DFT results

At the PET-OMAD-S (machine-learned potential) level, Li₄Lu (No. 87) shows a mean atomic volume of 21.3 Å^3/atom.